Compound; Symmetry; Case; Method; Result
LaAcO3 (lanthanum actinium oxide); P3m1, trigonal; -; r²SCAN; bulk modulus 112 GPa
CaZrN2 (calcium zirconium nitride); I41/amd, tetragonal; -; r²SCAN; formation energy -1.68 eV per atom
t-BaSnF4; -; -; r²SCAN; electronic permittivity by r2SCAN 3.00
BaLaPd2 intermetallic; P21/m, monoclinic; -; r²SCAN; "density 7.30 g/cm³; energy above competing phases 47 meV/atom; cohesive energy 4.21 eV/atom; states at Fermi level 0.71 per eV per atom"
KScO2 (potassium scandium oxide); R-3m, rhombohedral; -; GGA-PBEsol; bulk modulus 107 GPa
ordered CdGe0.5Si0.5P2(100) slab; I-4, tetragonal; -; r²SCAN; surface energy 0.94 J/m²
SrBe3O4; P-62c; (10-10) surface; r²SCAN; surface energy 1.29 J/m²
CaC2-II; C2/c, monoclinic; -; r²SCAN; "shear modulus 18 GPa; Young's modulus 48 GPa"
CsPb14GdS16; P4/mmm; -; r2SCAN+rVV10; volume 26.7 Å³ per atom
TiMoTc; Cmmm; -; r²SCAN; formation energy -0.36 eV per atom
N4 Si3; P6/m, hexagonal; -; r²SCAN; net magnetic moment 0.00 μB per atom
Sr4MnTi3O12 (strontium manganese titanium oxide); Im-3m, cubic; -; r2SCAN+U; volume 11.7 Å³ per atom
O10 Si1 Ti1 Tl4; P21/m, monoclinic; -; HSEsol; "calculated least direct gap 1.69 eV; calculated band gap with spin-orbit coupling 1.70 eV; density 9.27 g/cm³; energy above competing phases 57 meV/atom"
CoV3N4; P63/mmc; (10-18) surface; r²SCAN; work function 4.04 eV
ordered Hg0.25Cd0.75Te0.25S0.75; Cm, monoclinic; -; HSE; calculated least direct gap 1.39 eV
Mo3 O14 P2 Pb1; P21/m, monoclinic; -; r2SCAN+U; "largest atomic moment 0.40 μB; magnetisation 0.00 T; lead of parallel spins over the best other order -54 meV per magnetic atom"